First-principles data

Calculations on an O atom (bonded to 2 Ga and 1 Zn; 3.09 Å from the defect) at an O vacancy (charge 0; the missing O was bonded to 3 Ga; nearest metals Ga at 1.5 Å, Ga at 1.9 Å, Ga at 2.1 Å, Zn at 3.2 Å and Zn at 3.6 Å) in a-Ga-Zn-O (cation ratio Ga:Zn = 1:1) with LAK on r2SCAN geometries (remark: such values missed their lab check; a learned potential made the glass; includes a lasting rearrangement of the glass) yield a ¹⁷O C_Q of 5.34 MHz.

With LAK on r2SCAN geometries, we obtain for an O atom (neighbours Ga at 1.89 Å (which has 4 O), Ga at 1.90 Å (3 O), In at 2.14 Å (5 O), In at 2.45 Å (6 O); 2.51 Å from the defect) at an O vacancy holding one H (charge +1; as H on metal; the missing O was bonded to 2 In and 2 Ga; nearest metals Ga at 1.8 Å, Ga at 2.1 Å, In at 2.5 Å, In at 2.6 Å and In at 3.6 Å) in a-InGaZnO (In:Ga:Zn = 3:2:1) (remark: such values missed their lab check; a learned potential made the glass) a ¹⁷O C_Q of 3.79 MHz and an EFG tensor asymmetry of 0.53.

Calculations on an O atom (bonded to 3 Ga; 2.55 Å from the defect) at an O vacancy holding one H (charge -1; as H on metal; the missing O was bonded to 3 Ga; nearest metals Ga at 2.0 Å, Ga at 2.0 Å, Ga at 2.6 Å, Ga at 2.7 Å and Ga at 3.0 Å) in amorphous Ga2O3 with HSE06 on r2SCAN geometries (remark: such values missed their lab check; a learned potential made the glass; metals trap two of the electrons) yield a ¹⁷O C_Q of 3.90 MHz.

Calculations on an O atom (bonded to 1 In and 2 Ga; 3.16 Å from the defect) at an O vacancy holding two H (charge 0; as two H on metals; the missing O was bonded to 1 In, 2 Ga and 1 Zn; nearest metals Ga at 2.0 Å, Ga at 2.2 Å, In at 2.3 Å, Zn at 2.8 Å and Ga at 3.4 Å) in a-InGaZnO (In:Ga:Zn = 2:3:1) with r2SCAN meta-GGA (remark: such values missed their lab check; a learned potential made the glass) yield a ¹⁷O C_Q of 4.99 MHz and an EFG tensor asymmetry of 0.55.

Calculations on an O atom (bonded to 1 In and 3 Zn; 3.69 Å from the defect) at an O vacancy with one H 2.9 Å away (charge -1; as H on metal; the missing O was bonded to 4 Zn; the metals nearest to the vacant site are Zn at 1.5 Å, Zn at 1.6 Å, Zn at 1.8 Å, Zn at 2.3 Å and Zn at 3.2 Å) in a-In-Zn-O (cation ratio In:Zn = 1:2) with LAK on r2SCAN geometries (remark: such values missed their lab check; a learned potential made the glass; it may ionize in a larger cell; metals trap two of the electrons, and in HSE06 such forms are almost never as stable as charge +1) yield a ¹⁷O C_Q of -1.39 MHz.

With r2SCAN meta-GGA, we obtain for an O atom (bonded to 2 In and 1 Ga; 2.83 Å from the defect) at an O vacancy holding two H (charge 0; as two H on metals; the missing O was bonded to 3 Ga; nearest metals Ga at 1.6 Å, Ga at 2.1 Å, Ga at 2.4 Å, In at 3.3 Å and Ga at 3.4 Å) in a-In-Ga-O (cation ratio In:Ga = 1:1) (remark: such values missed their lab check; a learned potential made the glass; includes a lasting rearrangement of the glass; the sign means little, as η is near 1) a ¹⁷O C_Q of 4.32 MHz and an EFG tensor asymmetry of 0.93.

Calculations on an O atom (bonded to 2 Ga and 2 Zn at 1.86 to 2.29 Å) in a-InGaZnO (In:Ga:Zn = 1:4:1) (pristine, quenched model 6) with LAK on r2SCAN geometries (remark: such values missed their lab check; a learned potential made the glass; the sign means little, as η is near 1) yield a ¹⁷O C_Q of -3.12 MHz.

With HSE06 on r2SCAN geometries, we obtain for an O atom (bonded to 1 In, 2 Ga and 1 Zn; to 2 In, 1 Ga and 1 Zn without the defect; 2.36 Å from the defect) at an O vacancy with one H 3.9 Å away (charge -1; as H on metal; the missing O was bonded to 1 In and 2 Ga; the metals nearest to the vacant site are In at 1.4 Å, Ga at 1.7 Å, Zn at 2.2 Å, Ga at 2.8 Å and Zn at 3.6 Å) in a-InGaZnO (In:Ga:Zn = 1:2:1) (remark: such values missed their lab check; a learned potential made the glass; metals trap two of the electrons, and in HSE06 such forms are almost never as stable as charge +1; the sign means little, as η is near 1) a ¹⁷O C_Q of 4.39 MHz.

With HSE06 on r2SCAN geometries, we obtain for an O atom (bonded to 3 Ga; 3.11 Å from the defect) at an O vacancy holding one H (charge +1; as H on metal; the missing O was bonded to 2 Ga and 2 Zn; nearest metals Ga at 2.2 Å, Zn at 2.4 Å, Ga at 2.4 Å, Zn at 2.6 Å and Ga at 3.5 Å) in a-Ga-Zn-O (cation ratio Ga:Zn = 2:1) (remark: such values missed their lab check; a learned potential made the glass; the sign means little, as η is near 1) a ¹⁷O C_Q of 4.28 MHz.

With LAK on r2SCAN geometries, we obtain for an O atom (bonded to 2 In and 1 Ga; 3.33 Å from the defect) at interstitial H (charge -1; as H on metal; nearest metals Ga at 1.6 Å, In at 2.8 Å, In at 3.1 Å, In at 3.3 Å and Ga at 3.3 Å) in a-InGaZnO (In:Ga:Zn = 4:1:1) (remark: such values missed their lab check; a learned potential made the glass; usually not the lowest form at this charge) a ¹⁷O C_Q of 3.73 MHz.

With LAK on r2SCAN geometries, we obtain for an O atom (bonded to 2 In and 1 Ga; 2.03 Å from the defect) at interstitial H (charge +1; as a hydroxyl; nearest metals Zn at 2.6 Å, In at 2.6 Å, In at 2.7 Å, In at 2.7 Å and In at 2.8 Å) in a-InGaZnO (In:Ga:Zn = 5:1:3) (remark: such values missed their lab check; a learned potential made the glass) a ¹⁷O C_Q of 4.45 MHz.

Calculations on an O atom (of a hydroxyl; neighbours In at 2.11 Å (which has 6 O), In at 2.24 Å (6 O), In at 2.40 Å (5 O); H at 1.022 Å; 1.02 Å from the defect) at interstitial H (charge -1; as a hydroxyl; nearest metals In at 2.4 Å, In at 2.5 Å, In at 2.7 Å, In at 2.9 Å and In at 2.9 Å) in In2O3 (amorphous) with HSE06 on r2SCAN geometries (remark: such values missed their lab check; a learned potential made the glass; it may ionize in a larger cell; metals trap two of the electrons, and in HSE06 such forms are almost never as stable as charge +1; includes a lasting rearrangement of the glass) yield a ¹⁷O C_Q of -4.09 MHz and an EFG tensor asymmetry of 0.88.